First-principles data

Within GGA-PBEsol, SnGeS4 (space group P-42c) is found to have a lowest Γ-point phonon frequency excluding acoustic modes (imaginary reported as negative) of 71.16 cm-1.

BaZnIn (space group P-6m2) was studied in PET-OMAD-S (machine-learned potential), where its lowest Γ-point phonon frequency excluding acoustic modes (imaginary reported as negative) equals 89.82 cm-1.